First-principles data

HSE06 on r²SCAN geometries gives α-Ga2O3 (R-3c) with Al/(Al+Ga) = 3.12% (1.3×10²¹ cm⁻³) (periodic array of neutral dopants, at the undoped r2SCAN lattice, no spin-orbit coupling) (remark: not checked against measurements) a ratio of doped to pristine conduction band velocity where E_F would lie with one electron per dopant, corrected for the array's zone folding of 0.99, a conduction-band unfolding weight at the nominal Fermi energy for one electron per impurity of 99 %, a projection of the conduction band onto Al atoms at the Fermi energy for one electron per dopant atom of 0.4 % and a percentage contribution of the replaced atom to the undoped conduction band, at the level it would fill to if each dopant gave one electron of 1.6 %.
r2SCAN meta-GGA gives F-43m InAs containing 2.8×10²⁰ cm⁻³ of Pb_In defects (1.56% of In sites) (periodic array of neutral dopants, at the undoped r2SCAN+rVV10 lattice, no spin-orbit coupling) (remark: not checked against measurements; its carriers are neither clearly free nor bound) a ratio of doped to pristine conduction band velocity where E_F would lie with one electron per dopant, corrected for the array's zone folding of 0.97, a conduction-band unfolding weight at the nominal Fermi energy for one electron per impurity of 83 %, a projection of the conduction band onto Pb atoms at the Fermi energy for one electron per dopant atom of 0.8 % and a percentage contribution of the replaced atom to the undoped conduction band, at the level it would fill to if each dopant gave one electron of 1.0 %.
LAK on r²SCAN geometries predicts that F-43m InAs containing 2.8×10²⁰ cm⁻³ of Ca_In defects (1.56% of In sites) (periodic array of neutral dopants, at the undoped r2SCAN+rVV10 lattice, no spin-orbit coupling) (remark: not checked against measurements) has a zone-folding-corrected Fermi velocity ratio v_F(doped)/v_F(undoped band) of 0.89, a Bloch character of the unfolded band at the Fermi energy of 93 %, a Ca band character at E_F of 1.4 % and a projection of the pristine host band onto the atom the dopant replaces, at the Fermi surface of 0.4 %.
HSE06 on r²SCAN geometries gives P-4m2 Si3Ge doped with 1.5×10²¹ cm⁻³ Pb (4.17% of the Si sites) (ordered alloy, periodic array of neutral dopants, site beside 2 Si and 2 Ge, at the undoped r2SCAN lattice, site symmetry mm2, no spin-orbit coupling) (remark: not checked against measurements; another form is close in energy, and other methods may prefer it) a ratio of doped to pristine conduction band velocity where E_F would lie with one electron per dopant, corrected for the array's zone folding of 1, a conduction-band unfolding weight at the nominal Fermi energy for one electron per impurity of 95 %, a projection of the conduction band onto Pb atoms at the Fermi energy for one electron per dopant atom of 4.6 % and a percentage contribution of the replaced atom to the undoped conduction band, at the level it would fill to if each dopant gave one electron of 3.0 %.
r2SCAN meta-GGA gives F-43m AlAs containing 3.4×10²⁰ cm⁻³ of Si_Al defects (1.56% of Al sites) (periodic array of neutral dopants, at the undoped r2SCAN lattice, no spin-orbit coupling) (remark: not checked against measurements) a zone-folding-corrected Fermi velocity ratio v_F(doped)/v_F(undoped band) of 0.95, a Bloch character of the unfolded band at the Fermi energy of 91 %, a Si band character at E_F of 6.4 % and a projection of the pristine host band onto the atom the dopant replaces, at the Fermi surface of 0.9 %.
r2SCAN meta-GGA predicts that F-43m AlSb containing 2.7×10²⁰ cm⁻³ of Cd_Al defects (1.56% of Al sites) (periodic array of neutral dopants, at the undoped r2SCAN+rVV10 lattice, no spin-orbit coupling) (remark: not checked against measurements) has a zone-folding-corrected Fermi velocity ratio v_F(doped)/v_F(undoped band) of 0.93, a Bloch character of the unfolded band at the Fermi energy of 82 %, a Cd band character at E_F of 2.5 % and a projection of the pristine host band onto the atom the dopant replaces, at the Fermi surface of 0.2 %.
HSE06 on r²SCAN geometries gives InGaZnO4 (R3m) with Sb on 25% of the Zn sites (3.1×10²¹ cm⁻³) (crystal with Ga and Zn in separate layers, periodic array of neutral dopants, at the undoped r2SCAN lattice, site symmetry 1, no spin-orbit coupling) (remark: not checked against measurements; the host is distorted throughout the cell; another form is close in energy, and other methods may prefer it) a zone-folding-corrected Fermi velocity ratio v_F(doped)/v_F(undoped band) of 0.87, a Bloch character of the unfolded band at the Fermi energy of 76 %, a Sb band character at E_F of 8.1 % and a projection of the pristine host band onto the atom the dopant replaces, at the Fermi surface of 2.0 %.
LAK on r²SCAN geometries gives ZnSe (F-43m) with Br on 6.25% of the Se sites (1.4×10²¹ cm⁻³) (periodic array of neutral dopants, at the undoped r2SCAN lattice, no spin-orbit coupling) (remark: not checked against measurements) a zone-folding-corrected Fermi velocity ratio v_F(doped)/v_F(undoped band) of 0.98, a Bloch character of the unfolded band at the Fermi energy of 94 %, a Br band character at E_F of 3.6 % and a projection of the pristine host band onto the atom the dopant replaces, at the Fermi surface of 2.7 %.
HSE06 on r²SCAN geometries gives zinc-blende SiC (3C, F-43m) with 6.25% Mg substitution on the C sublattice (3.0×10²¹ dopants/cm³) (periodic array of neutral dopants, at the undoped r2SCAN lattice, site symmetry 3m, no spin-orbit coupling) (remark: not checked against measurements; another form is close in energy, and other methods may prefer it) a v_VB/v_VB,0 after unfolding, at the one-hole-per-dopant energy of 0.99, a retained spectral weight of the unfolded valence band at the energy corresponding to one hole per dopant of 57 %, a Mg-projected weight of the valence band at the energy reached by one hole per dopant of 0.4 % and an undoped-host share of the valence band on the replaced atom at the Fermi level for one hole per dopant of 4.5 %.
LAK on r²SCAN geometries predicts that BAs:S (F-43m, [S] = 1.1×10²¹ cm⁻³, 3.12% of the As sublattice) (periodic array of neutral dopants, at the undoped r2SCAN lattice, no spin-orbit coupling) (remark: not checked against measurements) has a zone-folding-corrected Fermi velocity ratio v_F(doped)/v_F(undoped band) of 0.92, a Bloch character of the unfolded band at the Fermi energy of 84 %, a S band character at E_F of 8.6 % and a projection of the pristine host band onto the atom the dopant replaces, at the Fermi surface of 1.8 %.
r²SCAN on r²SCAN+rVV10 geometries gives 2H-phase WS2 (P63/mmc) with 1% I-for-S substitution (dopant concentration 3.7×10²⁰ cm⁻³) (bulk layered crystal, periodic array of neutral dopants, at the undoped r2SCAN+rVV10 lattice, no spin-orbit coupling) (remark: not checked against measurements; its carriers are neither clearly free nor bound) a ratio of doped to pristine conduction band velocity where E_F would lie with one electron per dopant, corrected for the array's zone folding of 0.82, a conduction-band unfolding weight at the nominal Fermi energy for one electron per impurity of 56 %, a projection of the conduction band onto I atoms at the Fermi energy for one electron per dopant atom of 6.6 % and a percentage contribution of the replaced atom to the undoped conduction band, at the level it would fill to if each dopant gave one electron of 0.3 %.
r2SCAN meta-GGA predicts that hexagonal SiC (4H, P6₃mc) containing 7.6×10²⁰ S atoms/cm³ in place of 1.56% of the Si atoms (periodic array of neutral dopants, site beside 4 C (hexagonal), at the undoped r2SCAN lattice, site symmetry m, no spin-orbit coupling) (remark: not checked against measurements; another form is close in energy, and other methods may prefer it) has a ratio of doped to pristine conduction band velocity where E_F would lie with one electron per dopant, corrected for the array's zone folding of 1.03, a conduction-band unfolding weight at the nominal Fermi energy for one electron per impurity of 77 %, a projection of the conduction band onto S atoms at the Fermi energy for one electron per dopant atom of 2.9 % and a percentage contribution of the replaced atom to the undoped conduction band, at the level it would fill to if each dopant gave one electron of 1.2 %.
LAK on r²SCAN geometries gives the P63mc phase of AlN incorporating 3.0×10²¹ Ge atoms per cm³ in place of 6.25% of its Al atoms (periodic array of neutral dopants, at the undoped r2SCAN lattice, no spin-orbit coupling) (remark: not checked against measurements; its carriers are neither clearly free nor bound) a ratio of doped to pristine conduction band velocity where E_F would lie with one electron per dopant, corrected for the array's zone folding of 1.01, a conduction-band unfolding weight at the nominal Fermi energy for one electron per impurity of 79 %, a projection of the conduction band onto Ge atoms at the Fermi energy for one electron per dopant atom of 28 % and a percentage contribution of the replaced atom to the undoped conduction band, at the level it would fill to if each dopant gave one electron of 5.7 %.
TASK on r²SCAN geometries predicts that InAlP2 (P-4m2) with a substitutional Be concentration of 6.8×10²⁰/cm³ (6.25% of In lattice sites) (ordered alloy, periodic array of neutral dopants, at the undoped r2SCAN lattice, no spin-orbit coupling) (remark: not checked against measurements) has a zone-folding-corrected Fermi velocity ratio v_F(doped)/v_F(undoped band) of 0.99, a Bloch character of the unfolded band at the Fermi energy of 97 %, a Be band character at E_F of 0.7 % and a projection of the pristine host band onto the atom the dopant replaces, at the Fermi surface of 1.0 %.
TASK on r²SCAN geometries gives F-43m CdTe containing 9.0×10²⁰ cm⁻³ of P_Te defects (6.25% of Te sites) (periodic array of neutral dopants, at the undoped r2SCAN+rVV10 lattice, no spin-orbit coupling) (remark: not checked against measurements) a zone-folding-corrected Fermi velocity ratio v_F(doped)/v_F(undoped band) of 0.99, a Bloch character of the unfolded band at the Fermi energy of 88 %, a P band character at E_F of 8.9 % and a projection of the pristine host band onto the atom the dopant replaces, at the Fermi surface of 5.2 %.
TASK on r²SCAN geometries gives Si3Ge (P-4m2) with a substitutional Al concentration of 1.9×10²⁰/cm³ (0.521% of Si lattice sites) (ordered alloy, periodic array of neutral dopants, site beside 2 Si and 2 Ge, at the undoped r2SCAN lattice, site symmetry mm2, no spin-orbit coupling) (remark: not checked against measurements; another form is close in energy, and other methods may prefer it) a zone-folding-corrected Fermi velocity ratio v_F(doped)/v_F(undoped band) of 0.98, a Bloch character of the unfolded band at the Fermi energy of 83 %, an Al band character at E_F of 1.4 % and a projection of the pristine host band onto the atom the dopant replaces, at the Fermi surface of 0.3 %.